{"compound": "Mn6Cu2CO", "space_group": "P4/mmm", "method": "DFT-PBEsol", "calculated bandgap [eV]": 0.00}